CoMgGeO4 (Imma), Ga_{Ge} defect, 1/4 substitution; PBEsol; calculated largest spacing between adjacent energy levels near the Fermi level: 0.586 eV; calculated electronic gap between occupied and empty levels: 0.000 eV
AlGaIn2O6 (P-6m2), V_{O}^× defect (next to 1 Al), supercell of 30 atoms; HSE06@PBE; calculated largest spacing between adjacent energy levels near the Fermi level: 1.801 eV; calculated electronic gap between occupied and empty levels: 1.226 eV
K2H4PN (Pm); LDA; calculated largest spacing between adjacent energy levels near the Fermi level: 1.816 eV; calculated electronic gap between occupied and empty levels: 1.816 eV
ZrSc2SrO6 (Pmc21), V_{Sc}^× defect, supercell of 40 atoms; HSEsol; calculated largest spacing between adjacent energy levels near the Fermi level: 3.106 eV; calculated electronic gap between occupied and empty levels: 1.270 eV; total spin moment per cell: 3 Bohr magnetons; largest single-site spin moment (m_max): 0.723 Bohr magnetons
TiZrN2O (Cc), V_{N}^× defect (site 1 of 2), supercell of 30 atoms; HSE06+D3(BJ)-ATM; calculated largest spacing between adjacent energy levels near the Fermi level: 1.349 eV; calculated electronic gap between occupied and empty levels: 0.635 eV; total spin moment per cell: 1 Bohr magnetons; largest single-site spin moment (m_max): 0.470 Bohr magnetons
SnSi7C8 (Pm); GFN1-xTB (tight binding); calculated largest spacing between adjacent energy levels near the Fermi level: 2.163 eV; calculated electronic gap between occupied and empty levels: 2.163 eV
SnGe3Si2N8 (Pm), Sn_{Ge}^× defect (site 1 of 3), supercell of 42 atoms; LDA; calculated largest spacing between adjacent energy levels near the Fermi level: 2.206 eV; calculated electronic gap between occupied and empty levels: 2.206 eV
AgLiKI3 (Pmm2); HSE06@PBE; calculated largest spacing between adjacent energy levels near the Fermi level: 3.608 eV; calculated electronic gap between occupied and empty levels: 3.608 eV